compound	symmetry	system	functional	remark	top zone-centre optical mode [cm⁻¹]
PbGe$_2$SiO$_8$	Cmmm, No. 65	-	MACE-MPA-0+D3(BJ) (machine-learned potential)	without LO-TO splitting	766
LiGaO$_2$	R$\bar{3}$m, No. 166	on the lattice of LiInO2	DFT-PBEsol	without LO-TO splitting	465